Calculated properties

We ran HSE06@PBE on a sheet of InGaTe2 and found that its electron affinity χ is 3.5 eV.